PBEsol+D3(BJ) predicts that CsRb3Sr2Ca2As4 (Fmm2, no. 42) (remark: doubtful: it includes the strain energy of another functional's geometry) has a mixing energy relative to Rb2SrCaAs2 and Cs2SrCaAs2 in the P-4m2 structure of 1.351 meV per atom.
PBEsol+D3(BJ) gives Cs3RbSr2Ca2As4 (Fmm2, no. 42) (remark: doubtful: it includes the strain energy of another functional's geometry) a mixing energy relative to Rb2SrCaAs2 and Cs2SrCaAs2 in the P-4m2 structure of 1.323 meV per atom.